First-principles data

- gaseous SiF(OSiH3)⁺, doublet, cation of: fluoro(siloxo)silicon: ωB97X-D3(BJ) ZPE 0.902 eV, min. harmonic vib. freq. 52 cm^-1, highest harmonic frequency ω_max 2353 cm^-1
- gaseous Ti(NMe2)(OH)2⁺, singlet, cation of: (dimethylamido)dihydroxotitanium: ωB97X-D3(BJ) ZPE 2.976 eV